Calculated properties

compound & space group & case & theory & remark & energy of formation [eV/atom] & measured \\
\hline
cadmium magnesium zinc oxide CdMg3ZnO5 & #8 & - & PBE+D4 & doubtful: it includes the strain energy of another functional's geometry & -2.15 & - \\
Zr2SnSiO8 & #2 & - & MACE-MPA-0 (machine-learned potential) & - & -2.78 & - \\
Cu3AgO2 & R-3m & - & PBE & - & -0.35 & - \\
iron scandium indium sulfide Fe2Sc3InS8 & #166 & - & PBE & - & -1.18 & - \\
niobium titanium sulfide NbTiS4 & #31 & - & PBEsol & - & -1.11 & - \\
ordered W0.5Mo0.5Se2 & #51 & 2D slab, 1L nanosheet & PET-OMat-S+D3(BJ) (machine-learned potential) & - & -0.51 & - \\
Ta3C2N & #155 & - & r²SCAN & - & -0.66 & - \\
InGaSSe & #160 & 2D slab, 1L nanosheet & PBE+D3 & doubtful: it includes the strain energy of another functional's geometry & -0.56 & - \\
lutetium niobium selenide LuNbSe6 & #6 & 2D slab, 1L nanosheet & PET-MAD-S 1.6 (machine-learned potential) & doubtful: it includes the strain energy of another functional's geometry & -0.94 & - \\
HfZr3CN3 & #38 & - & PBEsol & doubtful: it includes the strain energy of another functional's geometry & -1.75 & - \\
titanium nickel silicide TiNiSi4 & #166 & - & MACE-MPA-0 (machine-learned potential) & - & -0.34 & - \\
Ag2Mg4Ga2Se7S & #6 & - & PET-MAD-S 1.6 (machine-learned potential) & - & -1.02 & - \\
Ni3CuAuAg3Sn4 & P2/m & - & PBE & - & -0.01 & - \\
lutetium selenide Lu2Se3 & #71 & - & r²SCAN & - & -2.09 & - \\
InScAlGaO6 & #146 & - & revPBE & doubtful: it includes the strain energy of another functional's geometry & -2.25 & - \\
niobium tungsten sulfide NbWS4 & - & 2D slab & PBEsol & - & -1.01 & - \\
AuPS4 & #82 & - & PBE & - & -0.03 & - \\
Ga5N2As3 & #5 & - & MACE-MPA-0 (machine-learned potential) & - & -0.21 & - \\
yttrium chloride YCl & #166 & - & vdW-DF-C09 & - & -1.73 & - \\
ZnSiO3 & C2/m & - & WC & doubtful: it includes the strain energy of another functional's geometry & -2.19 & ZnSiO3 (phase not stated): formation enthalpy = -1260 kJ/mol (298 K) \\
ZrSiO4 & #3 & - & r²SCAN & - & -3.20 & ZrSiO4 (tetragonal, I41/amd): formation enthalpy = -1990 kJ/mol \\
wurtzite-derived MgGeN2 & - & - & PBEsol & doubtful: it includes the strain energy of another functional's geometry & -0.70 & - \\
intermetallic NbSn2 & #70 & - & r²SCAN+rVV10 & doubtful: it includes the strain energy of another functional's geometry & -0.16 & - \\
1T-NbSe2 & P-3m1 & sheet, 1 layer & PET-MAD-S 1.6 (machine-learned potential) & doubtful: it includes the strain energy of another functional's geometry & -0.92 & - \\